First-principles data

DFT-r2SCAN predicts that ZnScAlO4 (space group Imma) (at 600 K) has a force from third-order IFCs as % of that from second-order IFCs at classical thermal displacements of 20, a percentage contribution of four-phonon processes to the scattering of heat-carrying phonons of 8 and a coherence contribution to lattice thermal conductivity in percent of 11.